* fragmentation of adsorbed CH₃NH into CH₃ and NH adspecies on Al-terminated NiAl(100): rev-vdW-DF2 (remark: this method missed its lab check) barrier height from the adsorbed reactant to the transition state 2.15 eV
* Si-Si bond scission by HF(aq) in SiF₃-Si(SiH₃)(GeH₃)₂ (a molecular model of SiGe), plus 3 explicit H2O, etchant conc. 1 M, proceeding associatively: ωB97M-V/SMD//B3LYP-D4 (remark: this method missed its lab check; in ωB97M-V/SMD it lies below a neighboring minimum, so is no barrier from that side) activation free energy ΔG‡ from the isolated reactants to TS1 at 25 °C (H transfer with formation of the Si-F bond) 27.4 kJ/mol
* initially unpassivated GaAs(110) with fluorine adsorbed to an areal density of 3.0 atoms/nm², periodic surface cell, 1.35 nm² in area: RPBE//r2SCAN+rVV10 (remark: a rebuilt layer, which a real surface needn't reach; r2SCAN+rVV10 missed its lab check on level shifts) vacuum-level shift ΔE_vac from the unmodified surface, with the slab-interior potential as reference 0.90 eV
* adsorbate-free Al(111), surface Al atom (bonded to 8 Al, and to O of the adsorbate; level with the adsorbate-free surface's top heavy atom) beside reacted W(CO)6 (split into C6O5W (on Al) and O (on Al)), adsorbate coverage of 0.91 per nm²: r2SCAN+rVV10 (remark: other products may be lower) minimum bond distance r_min(Al–Al) 2.78 angstrom, largest bond length d(Al–Al) 2.89 angstrom, length of the Al-O bond to the adsorbed species 1.83 angstrom
* hydroxylated monoclinic ZrO2(-111), with 4.5 bridging OH per nm², Si atom (bonded to O and 3 C) of intact adsorbed SiMe3(OEt), coverage 0.75 per nm²: r2SCAN ΔSCF on r2SCAN+rVV10 geometries (remark: its lab check passed, but had no case like this; a bond of the surface opens) Si 2p3/2 core ionization energy (relative to the vacuum level of the surface with no adsorbate, calibrated using one experimental peak) 106.45 eV
* CoAl in Pm-3m, in shear on (123) along [11-1], other stresses relaxed: RPBE true shear stress τ at γ = 21% 15.0 GPa, true shear stress τ at γ = 24.5% 15.3 GPa, true shear stress τ at γ = 28% 15.2 GPa, true shear stress τ at γ = 31.5% 14.3 GPa
* monolayer α-In₂Se₃-type Al₂Se₂Te whose planes run Se, Al, Se, Al, Te from the bottom, E(AbCaB) − E(polar, fourfold metal below), AbCaB with sixfold metals and centred middle anion on its own relaxed lattice: r2SCAN+rVV10 (remark: not checked against measurements) total energy minus that of the polar structure 381.29 meV per 5-atom cell
* BBr₃ + CH₃SH → BBr₂SCH₃ + HBr (gas-phase protonolysis): ωB97X-D3(BJ) 298 K reaction entropy at 1 bar -11.6 J/(mol K), change in zero-point energy on reaction -2.9 kJ/mol
* polar Pca2₁ phase of ZrO₂ with 3.12 cat.% Zn and compensating vacancies on 1.56% of O sites, ε = +2% (biaxial), (111) film, Zr₃₁ZnO₆₃ SQS supercell, uniform P reversal along the tetragonal-mediated path: r2SCAN+rVV10 average volume per cation in the transition-state structure 34.50 Å3, calculated band gap Eg (at the transition state) 4.2 eV
* hydrogen interstitial (H_i) in amorphous In-Sn oxide with In:Sn = 5:1, structure 6, 155 atoms per cell: HSE06 (relaxed in HSE06) + transition-state theory with r2SCAN prefactors (remark: a learned potential made the glass; the activation energy is too high, to judge by measurements on In-Ga-Zn oxides) Arrhenius Ea of defect diffusivity D, charge +1, 100–400 °C 1.17 eV, log10 D0 (cm²/s), q = +1, 100–400 °C -1.1
* amorphous Al₂O₃ bearing 7.2 OH groups per square nanometer, surface Al atom (bonded to 5 O; 3.6 Å below the adsorbate-free surface's top heavy atom) beside intact adsorbed Ti(OiPr)4, adsorbate coverage of 0.45 per nm²: HSE06 ΔSCF on r2SCAN+rVV10 geometries (remark: its lab check passed, but had no case like this; one small patch, and a learned potential made the glass; the surface is metastable, as it has a lower form; a bond of the surface opens) ΔEB(Al 2p3/2) relative to the substrate line 0.11 eV
* near-interface Si dangling bond backed by three Si, HfO₂ on Si(001), 0.7 Å into the Si from interface 2, the lower (001) face of Si against HfO2, total charge 0, reaction: Si-H + NH3 → Si-NH2 + H2: RPBE (remark: one path at one site in one model; an end point may not be fully relaxed; more than one step, with one saddle converged; not checked against measurements) forward activation energy 1.05 eV
* hafnium zirconate (HfZrO₄) in Pc, point defect Ag_Hf, polar orthorhombic phase, Hf and Zr in alternate (001) planes, charge +1, spin 1, about C1 symmetry, nucleus: O with 1 Ag at 2.06 Å, 1 Hf at 2.20 Å and 2 Zr at 2.20 to 2.34 Å, 2.52 Å from the atom with the most spin: HSE06 (remark: a lower, rearranged state exists) isotropic hyperfine parameter a for ¹⁷O -11.2 MHz, axial component of the ¹⁷O hyperfine tensor, (A∥ − A_iso)/2 -5.56 MHz, ¹⁷O NQCC -5.32 MHz, quadrupolar asymmetry parameter ηQ 0.13, net unpaired spin inside the atomic Voronoi polyhedron 0.084 electrons, l = 0 projected spin population in the atom's PAW sphere 0.003 electrons
* molybdenum (Mo) in Im3̄m, Ti-S pair (Ti on Mo's site and S on Mo's site), 108-site supercell, 2.47 Å apart on lattice sites 2.73 Å apart, no shared host neighbours: PBEsol on rescaled r2SCAN geometries (remark: the same calculation in r2SCAN missed its lab check on indium's pairs in Cu and Ag) binding energy (positive for attraction) -0.071 eV
* gas-phase abstraction reaction between Ir(Me-amd)(CO)₂ and OH producing Ir(CH₃NC(CH₃)NCH₂)(CO)₂ plus H₂O, Me-amd: N,N'-dimethylacetamidinate: collision theory for hard spheres 5 Å across (remark: not checked against measurements; no saddle was found, and the real rate may be far lower; a second search found a slower path, over a saddle) upper limit to log₁₀ k at 100 °C (high-pressure limit, k in cm³ molecule⁻¹ s⁻¹) -9.3, upper limit to log₁₀ k at 200 °C (high-pressure limit, k in cm³ molecule⁻¹ s⁻¹) -9.2, upper limit to log₁₀ k at 300 °C (high-pressure limit, k in cm³ molecule⁻¹ s⁻¹) -9.2, upper limit to log₁₀ k at 400 °C (high-pressure limit, k in cm³ molecule⁻¹ s⁻¹) -9.1
* GaN in P63mc, recoiling N atom, wurtzite structure, bonded to 4 Ga, 192-atom cell at 0 K, kicked about 3° off the line of one of its bonds, away from that neighbour, 68° from pointing at a bonded neighbour, 107° from the c axis, on a line that passes 1.4 Å from the N atom 4.3 Å ahead, one trajectory after a recoil of 17.2 eV: r2SCAN molecular dynamics E_pot(t = 26.07 fs) − E_pot(perfect crystal) 12.94 eV, E_pot(t = 39.26 fs) − E_pot(perfect crystal) 12.44 eV, E_pot(t = 58.87 fs) − E_pot(perfect crystal) 13.52 eV, E_pot(t = 86.38 fs) − E_pot(perfect crystal) 13.79 eV, E_pot(t = 132.28 fs) − E_pot(perfect crystal) 13.24 eV, E_pot(t = 196.45 fs) − E_pot(perfect crystal) 12.94 eV
* adsorbate-free Cu(100), band of the symmetric Si-C stretch of CH3 bonded to Si (one mode per cell) at the reacting site after the step SiMe3(NMe2) → SiMe3* + NMe2*, computational cell 1.0 nm² in area: rev-vdW-DF2 (remark: not checked against measurements; the product may have lower forms) per-cell infrared absorption intensity for light polarized normal to the surface 5.7 km/mol
* calcium difluoride (CaF₂) in Fm3̄m, Na_Ca-Vac_F complex, charge 0, atom: F with 1 Na at 2.28 Å and 3 Ca at 2.30 Å, 2.3 Å from the defect: r2SCAN ΔSCF (remark: such values missed their lab check, which had only other elements) F 1s binding energy shift with respect to the pristine bulk -0.40 eV, F 1s initial-state CLS vs. defect-free bulk -0.47 eV, final-state contribution to the F 1s core-level shift relative to the perfect crystal 0.07 eV
* reaction Ir(EtCp)(CO)2* → Ir(CO)2* + (EtCp)* on Ir(111) precovered with 1.9 (EtCp) per nm², slab area 1.61 × 10⁻¹⁴ cm² per cell: optB88-vdW//rev-vdW-DF2 (remark: the same calculation in rev-vdW-DF2 missed its lab check on clean surfaces' barriers; an adsorbate's ring lies on the surface, and has nearly left its metal; the barrier may be too high, as the path starts above the reactants' lowest state) barrier height from the adsorbed reactant to the transition state 0.77 eV
* elementary step Si₃H₈* → SiH₃SiH₂SiH₂* + H* on RuSi(110) (CsCl structure, Ru/Si termination) precovered with 12.3 O nm⁻², slab area 0.97 × 10⁻¹⁴ cm² per cell: optB88-vdW//rev-vdW-DF2 (remark: not checked against measurements; the surface itself rearranges; the layer rearranges into a lower form than its reference; an adsorbed state may be short-lived; it may split as it lands; the layer has a lower arrangement that the search missed; the search may have missed a lower arrangement of the layer; may include a further rebuilding of the surface) reaction energy E_rxn, non-interacting separate adsorbates 0.29 eV
* baddeleyite-type hafnium(IV) oxide, C_O-La_Hf complex, on O bonded to 3 Hf at 2.08 Å on average, magnetization 2 μB per cell at charge +1 and 1 μB per cell at charge 0, not the lowest-energy form at charge 0: r2SCAN (remark: it has rearranged away from the named sites; one charge is never the lowest (negative U); such values missed their lab check) E_rel (q = +1, from the q = 0 geometry) 1.16 eV, SHR in charge state +1, from the geometry of charge state 0 38, effective phonon energy ħΩ in charge state +1, along the +1/0 configuration coordinate 25 meV, E_rel (q = 0, from the q = +1 geometry) 1.01 eV, SHR in charge state 0, from the geometry of charge state +1 32, effective phonon energy ħΩ in charge state 0, along the +1/0 configuration coordinate 26 meV
* O vacancy plus 2 H near the a-SiO₂/a-InGaZnO₄ heterointerface, model 2, distance from interface 1 into the amorphous InGaZnO₄: 3.2 Å: r2SCAN (remark: one site in one model; the defect moves or rebonds away from this site; a lower state of another sort isn't counted; an unsure charge correction; a lower structure may be missing; the passivant doesn't stay bonded at the defect; not checked against measurements) binding energy against dissociation into 2 free H atoms (positive = bound), at EF = EV of amorphous InGaZnO₄ 8.75 eV, binding energy of 2 H relative to free atoms (positive = bound), with the Fermi level at midgap of amorphous InGaZnO₄ 7.24 eV, Eb relative to 2 free H atoms (positive if bound), EF at the CBM of a-InGaZnO₄ 5.73 eV
* amorphous In-Zn oxide (In:Zn = 2:1), O atom (bonded to 4 In; 2.75 Å from the defect) at interstitial H (charge -1; as H on metal; nearest metals In at 1.9 Å, In at 2.0 Å, In at 2.2 Å, In at 3.0 Å and Zn at 3.3 Å): LAK on r2SCAN geometries (remark: such values missed their lab check; a learned potential made the glass; usually not the lowest form at this charge; includes a lasting rearrangement of the glass) oxygen-17 quadrupolar coupling C_Q 1.75 MHz
* InP in F-43m, Sb on P's site at the In core of the 90° Shockley partial, Burgers vector 1/6⟨112⟩, line along ⟨110⟩, glide plane (111), core structure: glide set, with the double-period reconstruction, one defect per 16.7 Å of line: r2SCAN (remark: this method missed its lab check in Si; the core shifts or is rebuilt, so it depends on the defects' spacing; includes the potential of a charged line, which depends on the cell) E_bind to the dislocation, positive when bound, EF at 64% of Eg from the valence band maximum, q_core = +2 and q_bulk = 0 0.56 eV